Simulation summary

amorphous phase of InGaZnO4 (3 K/ps quench), O vacancy (charge +1; the missing O was bonded to 1 In, 1 Ga and 1 Zn; nearest metals In at 2.0 Å, Zn at 2.0 Å, Ga at 2.6 Å, Ga at 3.2 Å and In at 3.8 Å) by HSE06 (remark: not checked against measurements; a learned potential made the glass; it may ionize in a larger cell) → energy relative to the average of the two neighboring charge states (positive if this form is never stable) 0.84 eV